Computed values

formula & space group & theory & remark & highest phonon wavenumber at q = 0 (without LO–TO splitting) [cm⁻¹] \\
\hline
Pb2Cd3SeTe4 & #71 & SevenNet-0 (machine-learned potential) & without LO-TO splitting & 128 \\
TiNi2In & P4/mmm & HSE06 & without LO-TO splitting & 286 \\
La2PtLi & #26 & PET-OMat-S (machine-learned potential) & without LO-TO splitting & 357 \\
TiVMo2N4 & #156 & PET-MAD-S 1.6 (machine-learned potential) & without LO-TO splitting & 583 \\
C2N2Te3 & #62 & rVV10 & without LO-TO splitting & 2080 \\
Ca3CdO4 & #47 & MACE-MPA-0 (machine-learned potential) & without LO-TO splitting & 442 \\
Au2In2S3Te & #5 & PET-OMat-S (machine-learned potential) & without LO-TO splitting & 324 \\
CaCu2Ga & R-3m & PBEsol & without LO-TO splitting & 240 \\
OsAg2CuO4 & #10 & MACE-MPA-0 (machine-learned potential) & doubtful: it relaxed to a cell whose proportions differ from the given one's by over 8%; without LO-TO splitting & 531 \\
RbLi2YCl6 & #148 & SevenNet-l3i5 (machine-learned potential) & without LO-TO splitting & 302 \\
MgCdY6Zn4 & #123 & PBEsol & without LO-TO splitting & 217 \\
ScAgGe2 & P4/nmm & HSE03 & without LO-TO splitting & 232 \\
GdCoGe3 & Pmn21 & PET-OMat-S (machine-learned potential) & without LO-TO splitting & 312 \\
Ba3Sb2P & P-62m & MACE-MPA-0 (machine-learned potential) & without LO-TO splitting & 305 \\
Li5HF4 & #12 & PET-MAD-S 1.6 (machine-learned potential) & without LO-TO splitting & 1014 \\
Zr4PbCdC2 & #187 & PET-MAD-S 1.6 (machine-learned potential) & without LO-TO splitting & 526 \\